Computed values

With ωB97M-V/C-PCM//B3LYP-D4, we obtain for Si–O bond cleavage in SiF<sub>3</sub>-OSi(OH)<sub>3</sub> (a cluster model of SiO<sub>2</sub>) by HCl in aqueous solution (microsolvated by 3 additional H2O, c(preassociated etchant) = 1 mol/L, associative path) (remark: this method missed its lab check; the change with temperature is unreliable) a log10 of the Eyring rate per bond in s⁻¹ (80 °C, 1 mol/L of preassociated etchant) of -0.3. Calculations on the aqueous cleavage of the Si-O bond of SiF2-O in the ring SiF2O(SiH2O)4 (a cluster model of SiO2) by HF2⁻ (3 further explicit waters, etchant at 1 mol/L, associative path) with r²SCAN-D4/SMD//B3LYP-D4 (remark: this method missed its lab check; the change with temperature is unreliable) yield a log10 of the Eyring rate per bond in s⁻¹ (80 °C, 1 mol/L of etchant) of 7.9. With r²SCAN-D4/SMD//B3LYP-D4, we obtain for the aqueous cleavage of the Si-Si bond of Si(OSiH3)2(SiH3)-SiH3 (a cluster model of silicon under its native oxide) by water (3 additional explicit water molecules, pure water, direct pathway without an adduct) (remark: this method missed its lab check; the change with temperature is unreliable) a log10 of the Eyring rate per bond in s⁻¹ (80 °C, in pure water) of -1.3 and a log10 of the Eyring rate per bond in s⁻¹ (160 °C, in pure water) of -0.2. Calculations on the aqueous cleavage of the Si-N bond of Si(NHSiH3)(NH2)2-NHSiH3 (a cluster model of silicon nitride) by HF (3 further explicit waters, etchant at 1 mol/L, associative path) with ωB97M-V/C-PCM//B3LYP-D4 (remark: this method missed its lab check; the change with temperature is unreliable; probably overstates the barrier, as another protonated group would leave first; ωB97M-V's Si-N barriers are far below those from measured etch rates) yield a log10 of the Eyring rate per bond in s⁻¹ (80 °C, 1 mol/L of etchant) of 2.0. Calculations on the aqueous oxidation of the Si-Si bond of SiH2-SiH2 in the ring SiH2(SiH2)3 (a cluster model of amorphous silicon) by peracetic acid (stepwise oxidative pathway, 1 M etchant, 3 added explicit waters) with LC-ωPBE-D3(BJ)/SMD//B3LYP-D4 (remark: this method missed its lab check; the change with temperature is unreliable) yield a log10 of the Eyring rate per bond in s⁻¹ (80 °C, 1 mol/L of etchant) of -5.0. Calculations on the aqueous oxidation of the Si-Ge bond of SiH-Ge at a corner of a ten-atom cage cut from silicon and capped with H, as on a (111) face, with Si elsewhere (a cluster model of SiGe) by HO2⁻ (3 further explicit waters, etchant at 1 mol/L, multistep oxidation) with r²SCAN-D4/SMD//B3LYP-D4 (remark: this method missed its lab check; the change with temperature is unreliable; ωB97M-V's barriers for Ge and SiGe are far above those from measured etch rates) yield a log10 of the Eyring rate per bond in s⁻¹ (80 °C, 1 mol/L of etchant) of 6.2. With PBE0-D3(BJ)/SMD//B3LYP-D4, we obtain for the aqueous cleavage of the Si-N bond of Si(OSi(OH)3)(OH)2-NHSiH3 (a cluster model of nitride with silica on it) by F⁻ (extra explicit waters: 3, etchant: 1 M, mechanism: associative) (remark: this method missed its lab check; the change with temperature is unreliable; ωB97M-V's Si-N barriers are far below those from measured etch rates) a log10 of the Eyring rate per bond in s⁻¹ (80 °C, 1 mol/L of etchant) of 3.4. Calculations on the aqueous cleavage of the Si-N bond of Si(CH3)2(NH2)-NHSiH3 (a cluster model of SiCN) by OH⁻ (3 further explicit waters, etchant at 1 mol/L, associative path) with r²SCAN-D4/SMD//B3LYP-D4 (remark: this method missed its lab check; the change with temperature is unreliable; ωB97M-V's Si-N barriers are far below those from measured etch rates) yield a log10 of the Eyring rate per bond in s⁻¹ (80 °C, 1 mol/L of etchant) of 0.0. Calculations on Si–H bond cleavage in the silicon cluster model SiH<sub>2</sub>(SiH<sub>3</sub>)-H by OH⁻ in aqueous solution (extra explicit waters: 3, etchant: 1 M, mechanism: associative) with DLPNO-CCSD(T)/CBS//B3LYP-D4 plus ωB97M-V/SMD solvation (remark: this method missed its lab check; the change with temperature is unreliable) yield a log10 of the Eyring rate per bond in s⁻¹ (80 °C, 1 mol/L of etchant) of 0.5. With PBE0-D3(BJ)/SMD//B3LYP-D4, we obtain for H<sub>2</sub>PO<sub>4</sub>⁻-mediated Si–O bond scission in the SiO<sub>2</sub> model cluster Si(OH)<sub>2</sub>F-OSiH<sub>3</sub> in water (extra explicit waters: 3, etchant: 1 M, mechanism: associative) (remark: this method missed its lab check; the change with temperature is unreliable) a log10 of the Eyring rate per bond in s⁻¹ (80 °C, 1 mol/L of etchant) of 4.5 and a log10 of the Eyring rate per bond in s⁻¹ (160 °C, 1 mol/L of etchant) of 4.2. Calculations on aqueous peracetic acid oxidation of the Si-Ge bond in a Si(OSiH<sub>3</sub>)<sub>2</sub>(GeH<sub>3</sub>)-GeH<sub>3</sub> cluster representing SiGe with a native oxide layer (stepwise oxidative pathway, 1 M etchant, 3 added explicit waters) with r²SCAN-D4/SMD//B3LYP-D4 (remark: this method missed its lab check; the change with temperature is unreliable; ωB97M-V's barriers for Ge and SiGe are far above those from measured etch rates) yield a log10 of the Eyring rate per bond in s⁻¹ (80 °C, 1 mol/L of etchant) of 2.9. Calculations on the wet-etch step in which aqueous OH⁻ cleaves SiCl<sub>3</sub>-Cl at the Si-Cl bond (extra explicit waters: 3, etchant: 1 M, mechanism: associative) with ωB97M-V/C-PCM//B3LYP-D4 (remark: this method missed its lab check; the change with temperature is unreliable) yield a log10 of the Eyring rate per bond in s⁻¹ (80 °C, 1 mol/L of etchant) of 4.2. Calculations on the aqueous cleavage of the Si-Si bond of Si(BH3⁻)(SiH3)(OH)-SiH3 (a cluster model of silicon with boron) by F⁻ (direct mechanism with no adduct intermediate, 3 additional explicit waters, etchant concentration 1 mol/L) with ωB97M-V/C-PCM//B3LYP-D4 (remark: this method missed its lab check; the change with temperature is unreliable; continuum solvation is poor at so high a charge) yield a log10 of the Eyring rate per bond in s⁻¹ (80 °C, 1 mol/L of etchant) of 0.0. With PBE0-D3(BJ)/SMD//B3LYP-D4, we obtain for the aqueous cleavage of the Si-F bond of Si(OSiH3)3-F (a cluster model of fluorinated SiO2) by water (pure water, 3 explicit water molecules added, via the associative pathway) (remark: this method missed its lab check; the change with temperature is unreliable) a log10 of the Eyring rate per bond in s⁻¹ (80 °C, in pure water) of 1.5 and a log10 of the Eyring rate per bond in s⁻¹ (160 °C, in pure water) of 1.7. With LC-ωPBE-D3(BJ)/SMD//B3LYP-D4, we obtain for Ge-Si bond oxidation by H<sub>2</sub>O<sub>2</sub>(aq) (SiGe under native oxide, cluster model Ge(OSiH<sub>3</sub>)(SiH<sub>3</sub>)<sub>2</sub>-SiH<sub>3</sub>) (stepwise oxidative pathway, 1 M etchant, 3 added explicit waters) (remark: this method missed its lab check; the change with temperature is unreliable; ωB97M-V's barriers for Ge and SiGe are far above those from measured etch rates) a log10 of the Eyring rate per bond in s⁻¹ (80 °C, 1 mol/L of etchant) of -7.7. With r²SCAN-D4/SMD//B3LYP-D4, we obtain for HF<sub>2</sub>⁻-mediated Ge–Sn bond scission in the GeSn model cluster GeF<sub>3</sub>-SnH<sub>3</sub> in water (extra explicit waters: 3, etchant: 1 M, mechanism: associative) (remark: this method missed its lab check; the change with temperature is unreliable; B3LYP-D4 and ωB97M-V disagree, so the saddle may be misplaced) a log10 of the Eyring rate per bond in s⁻¹ (80 °C, 1 mol/L of etchant) of -1.9.